Simulation summary

hybrid DFT (HSE06) gives Sc2(CN2)3 in C2/m, no. 12 a calculated E_gap of 3.6 eV.

hybrid DFT (HSE06) predicts that lithium barium silver arsenide (LiBa2AgAs2) in P-6m2, no. 187 has a calculated E_gap of 1.1 eV.

r2SCAN+rVV10 predicts that intermetallic ZnGa4 in P4/mmm, no. 123 has a ρ of 6.30 g/cm³, an energy relative to competing phases of 97 meV per atom, an E_coh per atom of 2.67 eV per atom and a N(EF) of 0.38 per eV per atom.

DFT-PBEsol gives barium tantalum niobium oxide (BaTaNbO6) in Pmc21, no. 26 a high-frequency dielectric constant of 5.19, a wavenumber of the lowest optical phonon at the Γ point of -19 cm-1 and a highest zone-centre vibrational frequency including the LO shift of 832 cm-1.

DFT (r2SCAN) gives cesium lithium thallium iodide (CsLi2TlI4) in P-4m2, no. 115 a formation energy from the elements of -1.3 eV per atom.

DFT (r2SCAN) gives PbSn2GeS4 in R3m a formation energy from the elements of -0.4 eV per atom.

r2SCAN+rVV10 predicts that zirconium chloride (ZrCl) in P-3m1, no. 164 has a formation energy from the elements of -1.5 eV per atom. In experiments on ZrCl (R-3m), the formation enthalpy is -63 kcal/mol (single crystal, 298.15 K).

optB86b-vdW predicts that thallium indium chloride (Tl3In2Cl7) in P-1, no. 2 has a net spin moment of 0.0 μB/atom.